Computed values

1. Ce-substituted wurtzite Zn0.67Mg0.33O (cation-site fraction 4.17%) with compensating cation vacancies (cation-site fraction 4.17%), zero external stress, random alloy modelled by one Zn28Mg16Ce2O48 SQS: r2SCAN+rVV10 (remark: not checked against measurements) electromechanical coupling coefficient k_t² 12.5 %
2. CdTe [F-43m], slip by 1/2[1-10] on (111), in the shuffle set, with 10×10²⁰ free holes per cm³: LDA on r2SCAN geometries (remark: not checked against measurements) unstable stacking-fault energy, relaxed only along the normal 461 mJ/m²
3. single Mo adatom on diamond(111), with one H on each top C atom: transition-state theory on rev-vdW-DF2 (remark: the same calculation in r2SCAN+rVV10 missed its lab check on barriers; the adatom is metastable, as it's lower once it enters or rearranges the surface; it has partly or wholly broken a bond of the surface; the prefactor is assumed, and may be tenfold off) single-path hopping rate in the most favourable direction at 25 °C 4.2e-18 s⁻¹, single-path hopping rate in the most favourable direction at 100 °C 6.1e-12 s⁻¹, single-path hopping rate in the most favourable direction at 250 °C 6.9e-05 s⁻¹, single-path hopping rate in the most favourable direction at 400 °C 0.61 s⁻¹
4. wurtzite Al0.67Sc0.33N co-doped with Ca (4.17% of cation sites) and Ti (4.17% of cation sites), zero external stress, random alloy modelled by one Al28Sc16Ti2Ca2N48 SQS: DFT-LDA (remark: not checked against measurements) a-axis length 3.287 Å, c-axis lattice parameter 4.912 Å
5. the gas-phase dissociative electron attachment e⁻ + GeMe(NH2)2 → Ge(NH2)2 + CH3⁻: PBE0-D3(BJ)//ωB97X-D3(BJ) (remark: not checked against measurements) minimum energy thermochemically required for the reaction at 0 K 1.17 eV
6. diamond cubic elemental silicon, substitutional Ni, electrically neutral: r2SCAN + T-matrix and Boltzmann transport (remark: this method missed its lab check; the change in the bonds probably reaches beyond the atoms calculated; rough, as its electronic state depends on the k-points; rough, as an atom is too loosely held to be harmonic) κ_L at 300 K with 1 × 10¹⁷ defects/cm³ 158 W m⁻¹ K⁻¹, κ_ph (T = 300 K, n_def = 1 × 10¹⁸ cm⁻³) 140 W m⁻¹ K⁻¹, lattice thermal conductivity at 300 K for a defect concentration of 1 × 10¹⁹ cm⁻³ 97.1 W m⁻¹ K⁻¹, lattice thermal conductivity (LTC) with 1 × 10^20 defects/cm^3 at T = 300 K 37.6 W m⁻¹ K⁻¹
7. interstitial H in a-InGaZnO4 cooled at a rate of 3 K ps⁻¹: DD-PBE0 (remark: a learned potential made the glass; not checked against measurements) sample-to-sample spread (1σ) in the +1/-1 transition level, with each charge at its most stable site and only the hydride form at charge -1 0.11 eV
8. La-substituted polar orthorhombic HfO2 with La on 6.25% of cation sites and 1.56% of the O sites vacant to compensate it, fully relaxed (zero stress), one Hf30La2O63 SQS realization, single ferroelectric domain, Voigt axes 1 ∥ long lattice vector and 3 ∥ P counted from fluorite: r2SCAN meta-GGA (remark: not checked against measurements) e33 piezoelectric coefficient -1.35 C/m2, e31 piezoelectric coefficient -1.92 C/m2, e32 piezoelectric coefficient -1.55 C/m2, e15 piezoelectric coefficient -0.39 C/m2, e24 piezoelectric coefficient 0.55 C/m2